Simulation summary

Compound	Space group	System	Method	Calculated band gap [eV]
BiYNa$_2$Te$_4$	P2/m, No. 10	+1% biaxial strain in the (100) plane	GW (G0W0 from r2SCAN)	2.06
InCuCa$_2$	P4/mmm, No. 123	-	HSEsol	0.00